Computed values

Hf$_{2}$SnSiO$_{8}$ (I$\bar{4}$m2) was studied in MACE-MPA-0 (machine-learned potential) (remark: doubtful: the cell and its end members may not have kept one structure), where its mixing energy relative to HfSiO$_{4}$ and HfSnO$_{4}$ in the I41/amd structure equals 23.45 meV atom⁻¹.